Simulation summary

Compound & Theory & Remark & E_act vs. separately adsorbed reactants [eV] \\
\hline
reaction Ir(EtCp)(CO)2* + O* → Ir(EtCp)(CO)* + CO2* on Ir(111) & r2SCAN+rVV10//rev-vdW-DF2 & the same calculation in rev-vdW-DF2 missed its lab check; only an estimate, as no saddle converged & 0.68 \\
the reaction cyclo[C(CH(CH3)2)CH(O)CHC(CH2)CHCH]* + O* → cyclo[C(C(CH3)2)CH(O)CHC(CH2)CHCH]* + OH* on Ru(0001) & r2SCAN+rVV10//rev-vdW-DF2 & the same calculation in rev-vdW-DF2 missed its lab check & 1.83 \\
AlH(CH3)2* + IrF6* -> AlH(CH3)2F* + IrF5* on Al/Ir-terminated IrAl (110) & rev-vdW-DF2 & this method missed its lab check; a bond is so stretched that an adsorbate may be little more than its pieces; the surface itself rearranges; the barrier may be far too high, as the path may not begin at the reactant's lowest pose; the saddle is mainly another motion than the bond's breaking; further bonds break past the saddle & 0.69 \\
the reaction Al(CH3)3Cl* + MoO2Cl* → Al(CH3)2Cl* + MoO2(CH3)Cl* on Mo(110) & r2SCAN+rVV10//rev-vdW-DF2 & the same calculation in rev-vdW-DF2 missed its lab check; a pose with a barely broken bond is lower; a lower minimum lies just before the saddle; only an estimate, as no saddle converged; further bonds break past the saddle & 0.10 \\